First-principles data

crystal  symmetry  method  remark  E_f [eV per atom]
NiCo2SiGe  P-6m2  vdW-DF  doubtful: it includes the strain energy of another functional's geometry  -0.07